In experiments on CdS (F-43m), the band gap is 2.42 eV (sphalerite, 298 K). zinc-blende CdS (space group F-43m) was studied in mBJ, where its theoretical bandgap equals 2.60 eV.